{"formula": "amorphous InGaZnO4", "case": "Zn atom (bonded to 5 O at 1.93 to 2.25 Å), defect-free, quenched sample 1", "xc": "r²SCAN with semicore states", "remark": "such values missed their lab check; a learned potential made the glass", "⁶⁷Zn quadrupolar coupling constant C_Q [MHz]": -19.9}
{"formula": "a-InGaZnO (In:Ga:Zn = 2:1:1)", "case": "Zn atom (bonded to 4 O; 3.88 Å from the defect) at an O vacancy (charge +2; the missing O was bonded to 1 In, 2 Ga and 1 Zn; nearest metals Ga at 2.1 Å, Ga at 2.2 Å, In at 2.7 Å, Ga at 3.0 Å and Zn at 3.1 Å)", "xc": "r²SCAN", "remark": "such values missed their lab check; a learned potential made the glass; includes a lasting rearrangement of the glass", "⁶⁷Zn quadrupolar coupling constant C_Q [MHz]": 19.9, "ηQ": 0.76}
{"formula": "a-InGaZnO (In:Ga:Zn = 1:1:4)", "case": "Zn atom (bonded to 4 O at 1.94 to 2.11 Å), quenched, defect-free, sample ID 4", "xc": "r²SCAN with semicore states", "remark": "such values missed their lab check; a learned potential made the glass", "⁶⁷Zn quadrupolar coupling constant C_Q [MHz]": 20.0}
{"formula": "amorphous In-Zn oxide (In:Zn = 1:3)", "case": "Zn atom (bonded to 4 O; 3.60 Å from the defect) at an O vacancy (charge +2; the missing O was bonded to 1 In and 3 Zn; nearest metals Zn at 1.7 Å, In at 2.0 Å, Zn at 2.6 Å, Zn at 3.1 Å and Zn at 3.2 Å)", "xc": "r²SCAN", "remark": "such values missed their lab check; a learned potential made the glass", "⁶⁷Zn quadrupolar coupling constant C_Q [MHz]": 29.5, "ηQ": 0.58}
{"formula": "a-InGaZnO (In:Ga:Zn = 3:1:2)", "case": "Zn atom (bonded to 4 O; 2.07 Å from the defect) at an O vacancy (charge 0; the missing O was bonded to 1 In, 2 Ga and 1 Zn; nearest metals In at 1.7 Å, Ga at 2.0 Å, Zn at 2.1 Å, Ga at 2.2 Å and In at 3.7 Å)", "xc": "HSE06 on r²SCAN geometries", "remark": "such values missed their lab check; a learned potential made the glass; it may ionize in a larger cell", "⁶⁷Zn quadrupolar coupling constant C_Q [MHz]": -26.9}
{"formula": "a-InGaZnO (In:Ga:Zn = 2:2:1)", "case": "Zn atom (bonded to 5 O at 2.02 to 2.47 Å), quenched, defect-free, sample ID 4", "xc": "r²SCAN with semicore states", "remark": "such values missed their lab check; a learned potential made the glass", "⁶⁷Zn quadrupolar coupling constant C_Q [MHz]": 6.7}
{"formula": "amorphous In-Ga-Zn oxide (In:Ga:Zn = 1:3:6)", "case": "Zn atom (bonded to 4 O; 3.80 Å from the defect) at interstitial H (charge +1; as a hydroxyl; nearest metals Zn at 2.4 Å, Ga at 2.5 Å, Zn at 2.6 Å, Zn at 2.8 Å and Zn at 2.9 Å)", "xc": "r²SCAN", "remark": "such values missed their lab check; a learned potential made the glass", "⁶⁷Zn quadrupolar coupling constant C_Q [MHz]": -15.2, "ηQ": 0.67}